Simulation summary

Compound  Space group  Functional  Heat of formation [eV/atom]
Ni7In4Ge3  P6/m  r2SCAN meta-GGA  -0.17
AlCsTeS  Cc  r²SCAN+rVV10  -1.26
CuTa3C2  P6_3/mmc  r2SCAN meta-GGA  -0.42
Bi2InNi8Nb2  I4/mmm  r2SCAN meta-GGA  -0.13
AuCs3I2  Amm2  r²SCAN+rVV10  -1.26
Cr4Fe2O15  C2  r²SCAN+U+rVV10  -1.55
M-TaDyO4  -  r2SCAN meta-GGA  -3.58
Nb6Si5  Ccce  r2SCAN meta-GGA  -0.45